Calculations on a free pair of neutral helium and tin atoms (lowest state found, referenced to the free atoms) with scalar-relativistic ωB97M-V (remark: not checked against measurements) yield a two-body interaction energy at 1.4 Å separation of 4.234 eV, a two-body interaction energy at 1.5 Å separation of 2.853 eV, a two-body interaction energy at 1.6 Å separation of 1.940 eV, a two-body interaction energy at 1.8 Å separation of 0.912 eV, a two-body interaction energy at 2 Å separation of 0.426 eV and a two-body interaction energy at 2.2 Å separation of 0.189 eV.